DFT results

compound  space group  system  theory  remark  result
SiTe2(1 1 0)  Ibam  outermost layer Te, subsurface Te and 2 Si, from the bulk band edges  hybrid DFT (HSE06)  -  E_vac − E_CBM 4.60 eV
Ruddlesden–Popper Ba3Zr2O7  -  -  DFT (r2SCAN)  -  nearest-neighbour Zr–O distance 2.09 Å; nearest-neighbour Ba–O distance 2.64 Å
Ba2Cu2HfSe5(1 0 -1)  C2/m  outermost layer Cu, subsurface Se, from the bulk band edges  hybrid DFT (HSE06)  -  E_vac − E_CBM 4.29 eV
Fe3Co  P4/mmm  (110) surface, ending in 2 Fe over FeCo  DFT (r2SCAN)  -  work function Φ 3.72 eV
chalcopyrite CuGaTe2  -  Te on the Ga site (Te_Ga), growth conditions most conducive to defect formation  r2SCAN+rVV10 with HSE06 band edges  -  formation energy (charge +1, Fermi level at VBM) 1.25 eV; formation energy (charge 0, Fermi level at VBM) 1.61 eV; formation energy (charge -1, Fermi level at VBM) 2.35 eV; formation energy (charge -2, Fermi level at VBM) 3.59 eV; formation energy (charge -3, Fermi level at VBM) 4.89 eV
WMoSe4  P-6m2  Mo-site vacancy (V_Mo), growth conditions most conducive to defect formation  r2SCAN+rVV10 with HSE06 band edges  -  formation energy (charge +2, Fermi level at VBM) 4.08 eV; formation energy (charge +1, Fermi level at VBM) 3.61 eV; formation energy (charge 0, Fermi level at VBM) 3.65 eV; formation energy (charge -1, Fermi level at VBM) 4.06 eV; formation energy (charge -2, Fermi level at VBM) 5.06 eV; formation energy (charge -3, Fermi level at VBM) 6.52 eV
CoRu  Pmma  single calcium impurity atom  DFT (r2SCAN)  it replaces Ru  ΔH_sol at saturation 1.92 eV; change in volume on solute incorporation 9.1 Å³ per solute atom
Ba3Sr2Au4Zn2  P-3m1  -  r2SCAN+rVV10  -  atomic volume 32.5 Å^3/atom
GaAl3N4(0 1 0)  Pmn21  outermost layer GaAlN2, subsurface Al2N2  DFT (r2SCAN)  -  energy of occupied surface states above the valence band maximum 0.36 eV; energy separation of unfilled surface states below the conduction-band bottom 0.85 eV; mean tensile surface stress (τ11 + τ22)/2 -1.7 N/m
YScO2Se  P21/m  Y-site vacancy (V_Y)  r2SCAN with HSE06 band edges  further charges may be stable  number of singly occupied orbitals in the +1 charge state 0.00; number of singly occupied orbitals in the -1 charge state 0.00; number of singly occupied orbitals in the -2 charge state 1; number of singly occupied orbitals in the -3 charge state 0.00
theta-Al2O3  -  Hf-F pair (Hf_Al–F_O)  hybrid DFT (HSE06)  -  association energy (Fermi energy at the valence band edge, isolated defects minus complex) -0.88 eV; association energy (Fermi energy at mid-gap, isolated defects minus complex) -0.88 eV; association energy (Fermi energy at the conduction band edge, isolated defects minus complex) 1.67 eV; association energy (neutral defects, isolated defects minus complex) 1.44 eV
Li2In2SiSe6  Cc  In on Li's site, site 4a at 0.21 0.3 0.67  r2SCAN+rVV10 with HSE06 band edges  further charges may be stable  zero-phonon line energy E_ZPL for capture of a hole by the defect with charge +1 1.49 eV; reorganization energy for hole capture by the q = +1 defect 0.51 eV; avg. phonon energy (h⁺ capture at q = +1) 19 meV; lower limit of the Huang-Rhys parameter for hole capture at q = +1 26.1; classical barrier for nonradiative hole capture in charge state +1 0.48 eV; peak emission energy Eem for hole capture at charge +1 (if radiative) 0.98 eV
Ba2ZnO3  C2/c  Cr on Zn's site  r2SCAN with HSE06 band edges  -  zero-phonon line energy E_ZPL for capture of a hole by the defect with charge +1 2.62 eV; reorganization energy for hole capture by the q = +1 defect 1.29 eV; avg. phonon energy (h⁺ capture at q = +1) 61 meV; lower limit of the Huang-Rhys parameter for hole capture at q = +1 21.2; classical barrier for nonradiative hole capture in charge state +1 0.34 eV; peak emission energy Eem for hole capture at charge +1 (if radiative) 1.33 eV
Tl3BSe3  P21/m  Tl on Se's site, site 2e at 0.31 0.25 0.55  r2SCAN+rVV10 with HSE06 band edges  further charges may be stable  zero-phonon line for electron capture in charge state +3 0.70 eV; Franck-Condon shift dFC for capture of an electron by a center of charge +3 0.41 eV; average vibrational quantum for electron capture by a centre of charge +3 9 meV; Huang–Rhys factor S (lower bound, electron capture, q = +3) 46.2; classical activation energy for non-radiative electron capture by a centre of charge +3 0.05 eV
CdZnSe2(10-12)  P3m1  outermost layer half a plane of Zn, subsurface Se, from the bulk band edges  hybrid DFT (HSE06)  -  E_vac − E_CBM 4.65 eV
HgCd2S3(1 3 -3)  Cc  outermost layer HgCd2S3, subsurface HgCd2S3  r2SCAN+rVV10  -  mean E_surf 0.51 J/m2; mean tensile surface stress τ (in-plane average) 0.2 N/m